Calculated properties

Task: estimate the ωB97M-V/C-PCM//B3LYP-D4 result for the aqueous cleavage of the Si-N bond of SiF3-N(SiH3)2 (a cluster model of silicon nitride) by water (1 further explicit water, in pure water, associative path) (remark: this method missed its lab check).
Answer: free energy of the pre-reaction complex with respect to the isolated reactants at 25 °C 26.7 kJ mol⁻¹, free energy of intermediate 1 (adduct) at 25 °C with respect to the separated reactants 25.9 kJ mol⁻¹, TS2 free energy vs. free reactants (2 H transfers, 25 °C) 73.1 kJ mol⁻¹, ΔG of the second intermediate vs. separated reactants (adduct, 25 °C) 1.5 kJ mol⁻¹, free energy at 25 °C of the third activated complex (cleavage of the Si-N bond) with the separated reactants taken as zero 7.4 kJ mol⁻¹ and ΔG of the product complex vs. separated reactants (25 °C) -11.0 kJ mol⁻¹

Task: estimate the r2SCAN ΔSCF result for Si on Al's site next to interstitial O in alpha-Al2O3 (R-3c) (charge -3, atom: O with 4 Al at 1.77 to 2.02 Å and 3 O at 2.15 to 2.30 Å, part of the defect) (remark: such values missed their lab check).
Answer: ΔBE(O 1s) vs. defect-free bulk -2.55 eV, initial-state term of ΔEB(O 1s) (defective minus perfect crystal) -2.51 eV and final-state contribution to the O 1s core-level shift relative to the perfect crystal -0.04 eV

Task: estimate the PBEsol on HSE06 geometries result for an O vacancy (charge +2; 3.1 Å into the β-Ga2O3 from the interface; nearest its centre are O at 2.1 Å, Ga at 2.2 Å and Ga at 2.2 Å) in a stack of non-crystalline Al2O3 on the (-201) plane of beta-phase Ga2O3 (remark: atoms' shifts narrowly missed their lab check; one small model of the interface; the glass has partly ordered).
Answer: defect-induced Ga 2p core-level binding-energy shift without final-state effects, for an individual atom 3.3 Å from the defect centre 0.56 eV, initial-state Ga 2p core-level shift (CLS) in binding energy due to the defect for a single atom at 3.4 Å from its centre (lower in value of 2 inequivalent sites there) 0.53 eV and initial-state ΔBE(Ga 2p) due to the defect (single atom, higher ΔBE of 2 site types 3.4 Å from defect center) 0.62 eV

Q: What does r2SCAN+rVV10 give for a gain peak (mostly the antisymmetric deformation of CH3 bonded to C; the higher in wavenumber of 2 such) in the infrared difference spectrum (after less before, reacting groups only, field normal to the surface, 20 cm-1 line width) of the step O-H* + GaEt3 → O-GaEt2* + C2H6 on hydroxylated m-HfO2(-111) with 2.3 terminal and 2.3 bridging OH groups per nm² (computational cell 1.3 nm² in area) (remark: not checked against measurements; the product may have lower forms)?
A: The increase in IIR per cell, reported as one line of the same peak amplitude is 4.8 km/mol.

Q: What does DFT (r2SCAN) give for an In dangling-bond defect (two In–P back bonds, one In–O) in the interfacial region of Al2O3 on In-terminated InP(001) (0.4 Å into the InP from interface 2, the lower cation-terminated (001) face of InP against Al2O3, total charge 0, reaction: In• + NH3 → In-NH2 + H) (remark: one path at one site in one model; the released atom ends up bonded, not free; not checked against measurements)?
A: The reverse activation energy is 0.75 eV.

Q: What does DFT (PBEsol) give for adsorbed atomic O on the (110) surface of W (Im-3m) (unreconstructed, with the step along [1-11], on the vicinal (5 4 -1) surface with terraces 11.6 Å wide, one O per 8.2 Å of step, with O at the step, bonded to 2 W of the step's edge) (remark: not checked against measurements)?
A: The ΔE vs. lowest-energy terrace site is -0.28 eV.

Q: What does rev-vdW-DF2 give for the band of the scissor of NH2 bonded to Si (2 modes per cell) at the reacting site after the step N-H* + HfCl4 → N-HfCl3* + HCl on NH2/H-terminated Si(100)-(2×1) (one of each per dimer, all NH2 on the same side of the dimer row) (computational cell 1.2 nm² in area) (remark: not checked against measurements; the product may have lower forms)?
A: The per-cell infrared absorption intensity for light polarized normal to the surface is 20 km/mol.

Q: What does r2SCAN+rVV10//rev-vdW-DF2 give for the reaction CH3C* → CH2C* + H* on Al-terminated D023-ZrAl3(110) (remark: the same calculation in rev-vdW-DF2 missed its lab check)?
A: The forward barrier Ea,fwd, referenced to the adsorbed reactant is 0.69 eV.

Q: What does ωB97M-V//r2SCAN+rVV10 give for the ligand transfer F* + SiCl3(CH3) → Cl* + SiFCl2(CH3), which hands Cl to a top Al atom (originally bonded to 5 F) on five-coordinate site of α-AlF3(01-12) (periodic surface cell, 1.92 nm² in area) (remark: r2SCAN+rVV10 missed its lab check on barriers; a more strongly bound state lies off this path; the ligand ends on another atom)?
A: The overall activation energy with desorption included, taken as the largest climb from any state to a later one is 0.65 eV.

Q: What does harmonic transition-state theory on r2SCAN+rVV10//rev-vdW-DF2 give for the reaction Ta(cyclo[CCHCHCHCH])(Cp)* → Ta(Cp)* + cyclo[CCHCHCHCH]* on Si-terminated TaSi2(10-12) (remark: the same calculation in rev-vdW-DF2 missed its lab check on barriers; an adsorbate's ring lies on the surface, and has nearly left its metal)?
A: The decadic logarithm of the forward rate coefficient in s⁻¹ at 200 °C is 2.4, the decadic logarithm of the forward rate coefficient in s⁻¹ at 300 °C is 4.3 and the decadic logarithm of the forward rate coefficient in s⁻¹ at 400 °C is 5.7.

Q: What does PBEsol ΔSCF on r2SCAN+rVV10 geometries give for a surface Ga atom (bonded to 3 O, and to N of the adsorbate; 1.4 Å below the adsorbate-free surface's top heavy atom) beside the adsorbed product of the step O-H* + O-Zr(C5H5)(NMe2)2* → (O)2Zr(C5H5)(NMe2)* + HNMe2 (earlier: ZrCp(NMe2)3 binds at O-H and loses NMe2 as HNMe2) on amorphous InGaZnO4 with 6.9 OH groups/nm² (0.86 nm⁻² coverage) (remark: its lab check passed, but had no case like this; one small patch, and a learned potential made the glass; the surface is metastable, as it has a lower form; its calibration, in a metal, may not carry over; the product may have lower forms)?
A: The Ga 2p3/2 binding energy (referenced to the vacuum level of the adsorbate-free surface, calibrated to one measured line) is 1122.45 eV.

Q: What does ωB97M-V/SMD//B3LYP-D4 with 12 explicit outer waters plus a DLPNO-CCSD(T) correction found without them give for the reaction [TaO(OH)4(H2O)]⁻(aq) + C6H5NO2(aq) ⇌ [TaO(C6H4NO2)(OH)3]⁻(aq) + 2 H2O (ligand, in any protonation state: picolinate) (remark: not checked against measurements, and ωB97M-V/SMD's mean absolute error on binding constants is 2.5 log units)?
A: The common logarithm of the reaction equilibrium constant at 25 °C is 7.5.